Task: estimate the r2SCAN+rVV10 shifted to the HSE06 gap result for C8H24F6N7NiP in P-1.
Answer: absorption threshold for vertical transitions at α = 1 μm⁻¹ 4.77 eV, computed offset of the absorption onset above the band gap 0.02 eV, absorption threshold for vertical transitions at α = 10 μm⁻¹ 5.08 eV, direct absorption coefficient at 589 nm 0.00 per μm and ideal PCE at 0.5 μm absorber thickness (direct transitions only) 0.0 %

Task: estimate the r2SCAN shifted to the HSE06 gap result for CaZnF4 in No. 14.
Answer: absorption threshold for vertical transitions at α = 1 μm⁻¹ 8.32 eV, computed offset of the absorption onset above the band gap 0.95 eV, absorption threshold for vertical transitions at α = 10 μm⁻¹ 8.88 eV, direct absorption coefficient at 589 nm 0.00 per μm and ideal PCE at 0.5 μm absorber thickness (direct transitions only) 0.0 %

Task: estimate the r2SCAN+rVV10 shifted to the HSE06 gap result for KTlAg2I4 in No. 23.
Answer: absorption threshold for vertical transitions at α = 1 μm⁻¹ 3.34 eV, computed offset of the absorption onset above the band gap 0.58 eV, absorption threshold for vertical transitions at α = 10 μm⁻¹ 3.42 eV, direct absorption coefficient at 589 nm 0.00 per μm and ideal PCE at 0.5 μm absorber thickness (direct transitions only) 1.6 %

Q: What does r2SCAN+U shifted to the HSE06 gap give for Ba2Sr6MnTi7O24 in No. 35?
A: The absorption threshold for vertical transitions at α = 1 μm⁻¹ is 3.52 eV, the computed offset of the absorption onset above the band gap is 0.36 eV, the absorption threshold for vertical transitions at α = 10 μm⁻¹ is 3.93 eV, the direct absorption coefficient at 589 nm is 0.00 per μm and the ideal PCE at 0.5 μm absorber thickness (direct transitions only) is 1.1 %.